The reaction Al-O + H2S → Al-SH + H-O of one molecule with one Al-O bond in amorphous Al2O3 (at one 1.77 Å bond picked for a low transition state, with the attacked Al bonded to 4 O, and the leaving O to 3 Al at angles of 91° and 138° to the bond, in the product) was studied in r²SCAN+rVV10 (remark: a learned potential made the glass; other bonds change too; the attacked bond doesn't fully break), where its QTAIM charge of the attacked Al center equals 2.49 e, its Bader charge of the leaving oxygen equals -1.53 e, its partial charge (Bader) on the molecule's S equals -1.03 e and its atoms-in-molecules (AIM) net charge of the transferred hydrogen equals 0.63 e.

Within r²SCAN+rVV10, the reaction Al-O + NH3 → Al-NH2 + H-O of one molecule with one Al-O bond in glassy HfAl$_2$O$_5$ (at the saddle point of the reaction at a single typical 1.85 Å bond, target Al 5-fold coordinated by O, leaving O 3-fold by Al at 100° and 131° to the bond) (remark: a learned potential made the glass; other bonds change too) is found to have a QTAIM charge of the attacked Al center of 2.50 e, a Bader charge of the leaving oxygen of -1.53 e, a partial charge (Bader) on the molecule's N of -1.54 e and an atoms-in-molecules (AIM) net charge of the transferred hydrogen of 0.65 e.

Within r²SCAN+rVV10, the reaction Al-N + HF → Al-F + H-N of one molecule with one Al-N bond in glassy AlN (at one 2.09 Å bond picked for a low transition state, with the attacked Al bonded to 4 N, and the leaving N to 4 Al at angles of 107°, 107° and 130° to the bond, in the product) (remark: a learned potential made the glass; other bonds change too; the molecule falls apart with no barrier) is found to have a QTAIM charge of the attacked Al center of 2.40 e, a Bader charge of the leaving nitrogen of -2.00 e, a partial charge (Bader) on the molecule's F of -0.93 e and an atoms-in-molecules (AIM) net charge of the transferred hydrogen of 0.36 e.

The reaction Al-O + NH3 → Al-NH2 + H-O of one molecule with one Al-O bond in amorphous Zr2Al2O7 (at one 1.96 Å bond picked as typical, with the attacked Al bonded to 5 O, and the leaving O to 1 Al and 2 Zr at angles of 102° and 139° to the bond, before the molecule comes) was studied in r²SCAN+rVV10 (remark: a learned potential made the glass), where its QTAIM charge of the attacked Al center equals 2.51 e and its Bader charge of the leaving oxygen equals -1.38 e.

The reaction Al-O + H2O → Al-OH + H-O of one molecule with one Al-O bond in glassy Al$_3$O$_3$N (at one 1.79 Å bond picked as typical, with the attacked Al bonded to 2 O and 2 N, and the leaving O to 3 Al at angles of 89° and 131° to the bond, in the product) was studied in r²SCAN+rVV10 (remark: a learned potential made the glass; other bonds change too; the attacked bond doesn't fully break), where its QTAIM charge of the attacked Al center equals 2.49 e, its Bader charge of the leaving oxygen equals -1.51 e, its partial charge (Bader) on the molecule's O equals -1.51 e and its atoms-in-molecules (AIM) net charge of the transferred hydrogen equals 0.63 e.

Within r²SCAN+rVV10, the reaction Al-O + H2O → Al-OH + H-O of one molecule with one Al-O bond in glassy MgAl$_2$O$_4$ (initial state with the molecule next to one typical site: 1.78 Å bond, target Al with 4 O neighbors, leaving O with 3 Al neighbors, angles to the bond 112° and 117°) (remark: a learned potential made the glass; other bonds change too) is found to have a QTAIM charge of the attacked Al center of 2.49 e, a Bader charge of the leaving oxygen of -1.67 e, a partial charge (Bader) on the molecule's O of -1.42 e and an atoms-in-molecules (AIM) net charge of the transferred hydrogen of 0.65 e.

The reaction Al-O + H2O → Al-OH + H-O of one molecule with one Al-O bond in amorphous Al2SiO5 (at one 1.81 Å bond picked as typical, with the attacked Al bonded to 4 O, and the leaving O to 3 Al at angles of 110° and 115° to the bond, with the molecule beside it, before it reacts) was studied in r²SCAN+rVV10 (remark: a learned potential made the glass; other bonds change too), where its QTAIM charge of the attacked Al center equals 2.49 e, its Bader charge of the leaving oxygen equals -1.66 e, its partial charge (Bader) on the molecule's O equals -1.39 e and its atoms-in-molecules (AIM) net charge of the transferred hydrogen equals 0.66 e.